Li2MnBr6 (space group P-31m) was studied in r²SCAN+U+rVV10, where its number of 3d electrons per manganese atom in filled states equals 5.2, its mean energy of the filled manganese 3d states measured from the valence band edge equals -4.01 eV, its number of 4p electrons per bromine atom in filled states equals 5.4 and its mean energy of the filled bromine 4p states measured from the valence band edge equals -1.65 eV. Within r²SCAN, Ti5MnAl2 (space group I4/mmm) is found to have a total magnetic moment per atom of 0.26 Bohr magnetons per atom. TaTe₄I (space group P1̄) was studied in r²SCAN+rVV10, where its rigidity modulus equals 10.4 GPa, its elastic modulus equals 26.9 GPa, its Poisson coefficient equals 0.29, its theoretical density equals 6.93 g/cm³, its incompressibility K equals 19.1 GPa and its universal anisotropy index A^U equals 6.3. BaBe2CdH8 (space group P-3m1) was studied in r²SCAN+SOC, where its spin splitting of the valence band equals 0.00 meV, its valence-band spin-splitting coefficient α equals 0.00 eV Å, its magnitude of the conduction-band spin splitting equals 0.00 meV and its SOC-induced spin-splitting parameter α (conduction band) equals 0.00 eV Å. GaPdRh (space group I4mm) was studied in r²SCAN, where its volume equals 14.1 A^3/atom. Within r²SCAN, InMg₄La₁₅ (space group P4/mmm) is found to have an intensity reflection coefficient at 450 nm of 65 %, an intensity reflection coefficient at 550 nm of 72 %, an intensity reflection coefficient at 633 nm of 72 % and an intensity reflection coefficient at 650 nm of 72 %. Within r²SCAN+U shifted to the HSE06 gap, Tl2UCl6 (space group C2/m) is found to have a n(589 nm) at 32° from c of 1.87, a refractive index n along [010] at λ = 589 nm of 1.89 and a principal refractive index at 589 nm (37° from a) of 1.92. Within r²SCAN+rVV10, Sn₂MnTe₄ (space group C2/m) is found to have a single-crystal elastic constant C11 of 61.2 GPa, a single-crystal elastic constant C12 of 30.8 GPa, a single-crystal elastic constant C13 of 28.9 GPa, a single-crystal elastic constant C22 of 69.9 GPa, a single-crystal elastic constant C23 of 27.8 GPa and a single-crystal elastic constant C33 of 50.4 GPa. Al₃Ni₂Ce (space group P6/mmm) was studied in r²SCAN, where its ⟨q_Bader⟩(Ce) equals 1.39 e, its ⟨q_Bader⟩(Ni) equals -1.95 e and its ⟨q_Bader⟩(Al) equals 0.84 e. Within r²SCAN, Ga₂Zn₄Ca₃ (space group C2/m) is found to have an avg. Bader vol. (Ca) of 14.2 Å^3, an avg. Bader vol. (Zn) of 23.5 Å^3 and an avg. Bader vol. (Ga) of 26.9 Å^3. Within r²SCAN, PtRuNbTa (space group Pmmm) is found to have an intensity reflection coefficient at 450 nm of 60 %, an intensity reflection coefficient at 550 nm of 59 %, an intensity reflection coefficient at 633 nm of 54 % and an intensity reflection coefficient at 650 nm of 53 %. Within r²SCAN, CoNi2Pt6 (space group P-1) is found to have a magnetic moment at the Co site of 2.26 μB and a magnetic moment at the Ni site of 1.01 μB. RuMnCrV (space group F4̄3m) was studied in r²SCAN, where its V 3d projected DOS at the Fermi level (states/eV per V atom) equals 0.24, its Cr 3d projected DOS at the Fermi level (states/eV per Cr atom) equals 0.18, its Mn 3d projected DOS at the Fermi level (states/eV per Mn atom) equals 0.088 and its Ru 4d projected DOS at the Fermi level (states/eV per Ru atom) equals 0.12. Within r²SCAN+rVV10, C₁₂H₂₄Cl₄CuN₆O₈S₂ (space group P1̄) is found to have an avg. Bader vol. (Cl) of 26.8 Å^3. ZrPt9Zn2 (space group P4/mmm) was studied in r²SCAN, where its magnitude of e²qQ/h at the Zn site equals 0.729 MHz and its highest NQR transition frequency for Zn equals 0.219 MHz. NaRuC₂O₆ (space group R3̄) was studied in r²SCAN, where its volume equals 10.4 A^3/atom. Within r²SCAN, SnAl₂Pd₉ (space group P4/mmm) is found to have an intensity reflection coefficient at 450 nm of 62 %, an intensity reflection coefficient at 550 nm of 65 %, an intensity reflection coefficient at 633 nm of 63 % and an intensity reflection coefficient at 650 nm of 63 %. Within r²SCAN+rVV10, PaMnCsSe₄ (space group P2₁/m) is found to have a distance between the nearest manganese and selenium atoms of 2.42 Å, a distance between the nearest protactinium and selenium atoms of 2.77 Å and a distance between the nearest cesium and selenium atoms of 3.41 Å. In₂VZr₃C₂ (space group P3m1) was studied in r²SCAN, where its bulk modulus B equals 122 GPa. Cs4ZnSb2 (space group R-3m) was studied in r²SCAN+rVV10, where its electron effective mass equals 0.31 m_0. SnMnO₄ (space group I4̄m2) was studied in r²SCAN+U, where its electric field gradient V_zz at Mn equals -3.28 ×10²¹ V/m², its quadrupole asymmetry parameter for manganese equals 0.00, its magnitude of e²qQ/h at the Mn site equals 26.2 MHz, its highest NQR transition frequency for Mn equals 7.85 MHz, its electric field gradient V_zz at Sn equals 1.32 ×10²¹ V/m² and its quadrupole asymmetry parameter for tin equals 0.00. InAgTi₄ (space group Cmmm) was studied in r²SCAN, where its formation enthalpy equals -0.14 eV atom⁻¹. Sc₃Ca (space group P6̄m2) was studied in r²SCAN, where its unscreened Drude plasma energy equals 1.72 eV, its lowest bare plasma energy over all polarisations equals 0.87 eV, its first (lowest) plasmon energy equals 11.73 eV, its localized surface plasmon resonance quality factor −ε_1/ε_2 at 633 nm equals 0.13, its fraction of incident sunlight absorbed by an opaque specimen equals 42 % and its daylight transmission at 10 nm thickness equals 26 %. Cu₂Ni₂La (space group I4/mmm) was studied in r²SCAN, where its La 5d projected DOS at the Fermi level (states/eV per La atom) equals 0.43, its La 4f projected DOS at the Fermi level (states/eV per La atom) equals 0.049, its Ni 3d projected DOS at the Fermi level (states/eV per Ni atom) equals 0.49 and its Cu 3d projected DOS at the Fermi level (states/eV per Cu atom) equals 0.096.